DFT results

Within DFT-r2SCAN, a titanium interstitial (Ti_i) in zinc-blende boron phosphide (net charge: +1, number of unpaired electrons: 3) is found to have a separation between the titanium atom and each of its 4 nearest boron atoms of 2.08 Å, a longitudinal force constant ΦL(Ti–B) for the 4 B atoms nearest to Ti of 9.7 eV/Å², a separation between the titanium atom and each of its 6 nearest phosphorus atoms of 2.41 Å and a longitudinal force constant ΦL(Ti–P) for the 6 P atoms nearest to Ti of 8.6 eV/Å².